nickel(II) telluride (space group R-3m, #166), relaxed using the r2SCAN functional by DFT (PBEsol) (remark: without dispersion, so weakly bound layers or chains may lie too far apart) => ballistic conductance per area (across the (0001) plane) 0.513 ×10¹⁵ S/m², ballistic conductance per area (across the (10-10) plane) 0.688 ×10¹⁵ S/m², ballistic conductance per area (across the (11-20) plane) 0.677 ×10¹⁵ S/m², ballistic conductance per area (across the (10-11) plane) 0.681 ×10¹⁵ S/m²
Na<sub>2</sub>Ca<sub>2</sub>Ta<sub>3</sub>O<sub>10</sub> (space group I4/mmm, #139), relaxed using the r2SCAN functional by DFT (PBEsol) => ballistic conductance per area (across the (001) plane) 0.00277 ×10¹⁵ S/m², ballistic conductance per area (across the (100) plane) 0.189 ×10¹⁵ S/m², ballistic conductance per area (across the (110) plane) 0.194 ×10¹⁵ S/m², ballistic conductance per area (across the (101) plane) 0.187 ×10¹⁵ S/m², ballistic conductance per area (across the (111) plane) 0.193 ×10¹⁵ S/m²
CaCuP (space group P63/mmc), r2SCAN structure by DFT (r2SCAN) (remark: its Fermi surface is small, so slight doping could change this greatly; it has a gap, or nearly one, in some functional, so may be no metal) => ballistic conductance per area (across the (0001) plane) 0.00926 ×10¹⁵ S/m², ballistic conductance per area (across the (10-10) plane) 0.0151 ×10¹⁵ S/m², ballistic conductance per area (across the (11-20) plane) 0.0151 ×10¹⁵ S/m², ballistic conductance per area (across the (10-11) plane) 0.0144 ×10¹⁵ S/m²
Sr<sub>3</sub>Au<sub>2</sub> (space group R-3, #148), relaxed using the r2SCAN functional by DFT (PBEsol) => ballistic conductance per area (across the (0001) plane) 0.256 ×10¹⁵ S/m², ballistic conductance per area (across the (10-10) plane) 0.189 ×10¹⁵ S/m², ballistic conductance per area (across the (11-20) plane) 0.192 ×10¹⁵ S/m², ballistic conductance per area (across the (10-11) plane) 0.202 ×10¹⁵ S/m²
CaMo6S8 (space group R-3), r2SCAN structure by LAK => ballistic conductance per area (across the (0001) plane) 0.237 ×10¹⁵ S/m², ballistic conductance per area (across the (10-10) plane) 0.188 ×10¹⁵ S/m², ballistic conductance per area (across the (11-20) plane) 0.186 ×10¹⁵ S/m², ballistic conductance per area (across the (10-11) plane) 0.208 ×10¹⁵ S/m²
CuBi (space group Pmma, #51), r2SCAN cell and atomic positions, with c > a > b by DFT (PBEsol) (remark: without dispersion, so weakly bound layers or chains may lie too far apart) => ballistic conductance per area (across the (111) plane) 0.440 ×10¹⁵ S/m²
L12 LaPd<sub>3</sub> (space group Pm-3m, #221), relaxed using the r2SCAN functional by DFT (r2SCAN) => ballistic conductance per area (across the (001) plane) 0.355 ×10¹⁵ S/m², ballistic conductance per area (across the (110) plane) 0.394 ×10¹⁵ S/m², ballistic conductance per area (across the (111) plane) 0.420 ×10¹⁵ S/m²
Ca<sub>7</sub>Tl<sub>3</sub>N<sub>2</sub> (space group Cmmm, #65), r²SCAN geometry, c < a < b setting by DFT (PBEsol) => ballistic conductance per area (across the (001) plane) 0.402 ×10¹⁵ S/m², ballistic conductance per area (across the (100) plane) 0.256 ×10¹⁵ S/m², ballistic conductance per area (across the (010) plane) 0.128 ×10¹⁵ S/m², ballistic conductance per area (across the (110) plane) 0.257 ×10¹⁵ S/m², ballistic conductance per area (across the (101) plane) 0.398 ×10¹⁵ S/m², ballistic conductance per area (across the (011) plane) 0.399 ×10¹⁵ S/m²
LaAlSi2 (space group P-3m1), r2SCAN structure by LAK => ballistic conductance per area (across the (0001) plane) 0.123 ×10¹⁵ S/m², ballistic conductance per area (across the (10-10) plane) 0.365 ×10¹⁵ S/m², ballistic conductance per area (across the (11-20) plane) 0.374 ×10¹⁵ S/m², ballistic conductance per area (across the (10-11) plane) 0.346 ×10¹⁵ S/m²
Ir<sub>3</sub>Si (space group I4/mcm, #140), relaxed using the r2SCAN functional by r2SCAN + spin-orbit coupling => ballistic conductance per area (across the (001) plane) 0.355 ×10¹⁵ S/m², ballistic conductance per area (across the (100) plane) 0.329 ×10¹⁵ S/m², ballistic conductance per area (across the (110) plane) 0.333 ×10¹⁵ S/m², ballistic conductance per area (across the (101) plane) 0.338 ×10¹⁵ S/m², ballistic conductance per area (across the (111) plane) 0.343 ×10¹⁵ S/m²
YRuGa<sub>3</sub> (space group Pm-3m, #221), relaxed using the r2SCAN functional by hybrid DFT (HSE06) => ballistic conductance per area (across the (001) plane) 0.349 ×10¹⁵ S/m², ballistic conductance per area (across the (110) plane) 0.323 ×10¹⁵ S/m², ballistic conductance per area (across the (111) plane) 0.319 ×10¹⁵ S/m²
Sr2Bi3 (space group Pnna), r2SCAN structure, axes c < b < a by hybrid DFT (HSE06) (remark: without dispersion, so weakly bound layers or chains may lie too far apart) => ballistic conductance per area (across the (111) plane) 0.190 ×10¹⁵ S/m²
Zr<sub>5</sub>Ge<sub>3</sub> (space group P6<sub>3</sub>/mcm, #193), relaxed using the r2SCAN functional by DFT (r2SCAN) => ballistic conductance per area (across the (0001) plane) 0.357 ×10¹⁵ S/m², ballistic conductance per area (across the (10-10) plane) 0.238 ×10¹⁵ S/m², ballistic conductance per area (across the (11-20) plane) 0.241 ×10¹⁵ S/m², ballistic conductance per area (across the (10-11) plane) 0.331 ×10¹⁵ S/m²
Ni3Ti-type HfPd<sub>3</sub>, relaxed using the r2SCAN functional by DFT (r2SCAN) => ballistic conductance per area (across the (0001) plane) 0.259 ×10¹⁵ S/m², ballistic conductance per area (across the (10-10) plane) 0.184 ×10¹⁵ S/m², ballistic conductance per area (across the (11-20) plane) 0.180 ×10¹⁵ S/m², ballistic conductance per area (across the (10-11) plane) 0.194 ×10¹⁵ S/m²
Zr5Pd9P7 (space group Amm2), r2SCAN structure, axes a < c < b by LAK => ballistic conductance per area (across the (111) plane) 0.151 ×10¹⁵ S/m²
MoPt2-type WPt<sub>2</sub>, r2SCAN-relaxed structure, a < b < c by DFT (PBEsol) => ballistic conductance per area (across the (001) plane) 0.532 ×10¹⁵ S/m², ballistic conductance per area (across the (100) plane) 1.22 ×10¹⁵ S/m², ballistic conductance per area (across the (010) plane) 0.728 ×10¹⁵ S/m², ballistic conductance per area (across the (110) plane) 1.07 ×10¹⁵ S/m², ballistic conductance per area (across the (101) plane) 1.17 ×10¹⁵ S/m², ballistic conductance per area (across the (011) plane) 0.691 ×10¹⁵ S/m²
LaPtSn (space group P-62m), r2SCAN structure by LAK => ballistic conductance per area (across the (0001) plane) 0.214 ×10¹⁵ S/m², ballistic conductance per area (across the (10-10) plane) 0.0968 ×10¹⁵ S/m², ballistic conductance per area (across the (11-20) plane) 0.0997 ×10¹⁵ S/m², ballistic conductance per area (across the (10-11) plane) 0.197 ×10¹⁵ S/m²
Bi<sub>3</sub>Se<sub>4</sub> (space group R-3m, #166), relaxed using the r2SCAN functional by LAK (remark: without dispersion, so weakly bound layers or chains may lie too far apart) => ballistic conductance per area (across the (0001) plane) 0.112 ×10¹⁵ S/m², ballistic conductance per area (across the (10-10) plane) 0.270 ×10¹⁵ S/m², ballistic conductance per area (across the (11-20) plane) 0.280 ×10¹⁵ S/m², ballistic conductance per area (across the (10-11) plane) 0.268 ×10¹⁵ S/m²
V3B4 (space group Immm) by TASK (remark: not checked against measurements) => ballistic conductance per area (across the (001) plane) 0.717 ×10¹⁵ S/m², ballistic conductance per area (across the (100) plane) 0.886 ×10¹⁵ S/m², ballistic conductance per area (across the (010) plane) 0.779 ×10¹⁵ S/m², ballistic conductance per area (across the (110) plane) 0.795 ×10¹⁵ S/m², ballistic conductance per area (across the (101) plane) 0.880 ×10¹⁵ S/m², ballistic conductance per area (across the (011) plane) 0.774 ×10¹⁵ S/m²
maslovite (BiPtTe), relaxed using the r2SCAN functional by DFT (PBEsol) (remark: without dispersion, so weakly bound layers or chains may lie too far apart) => ballistic conductance per area (across the (001) plane) 0.407 ×10¹⁵ S/m², ballistic conductance per area (across the (110) plane) 0.380 ×10¹⁵ S/m², ballistic conductance per area (across the (111) plane) 0.383 ×10¹⁵ S/m²
CaPtSi (space group Pnma, #62), r2SCAN cell and atomic positions, with c > a > b by LAK => ballistic conductance per area (across the (111) plane) 0.507 ×10¹⁵ S/m²
CsCl-type LuPd (space group Pm-3m) by RPBE (remark: not checked against measurements) => ballistic conductance per area (across the (001) plane) 0.772 ×10¹⁵ S/m², ballistic conductance per area (across the (110) plane) 0.870 ×10¹⁵ S/m², ballistic conductance per area (across the (111) plane) 0.908 ×10¹⁵ S/m², ballistic conductance per area (mean over all planes) 0.862 ×10¹⁵ S/m²
BaRu<sub>4</sub>Sb<sub>12</sub> (space group Im-3, #204), relaxed using the r2SCAN functional by DFT (PBEsol) => ballistic conductance per area (across the (001) plane) 0.133 ×10¹⁵ S/m², ballistic conductance per area (across the (110) plane) 0.139 ×10¹⁵ S/m², ballistic conductance per area (across the (111) plane) 0.142 ×10¹⁵ S/m²
Nb<sub>7</sub>B<sub>6</sub>C<sub>3</sub> (space group Cmmm, #65), r2SCAN-optimized geometry with lattice parameters a < c < b by r2SCAN + spin-orbit coupling => ballistic conductance per area (across the (111) plane) 0.336 ×10¹⁵ S/m²